Computed values

InGaZnO4 quenched into the amorphous state at 270 K ps⁻¹, O atom (bonded to 1 In and 2 Ga; 2.99 Å from the defect) at an O vacancy (charge 0; the missing O was bonded to 1 In, 2 Ga and 1 Zn; nearest metals In at 1.2 Å, Ga at 1.7 Å, Ga at 2.3 Å, Zn at 2.6 Å and In at 3.6 Å) by r2SCAN (remark: such values missed their lab check; a learned potential made the glass) -> quadrupole coupling C_Q of ¹⁷O 4.78 MHz, field-gradient asymmetry η 0.41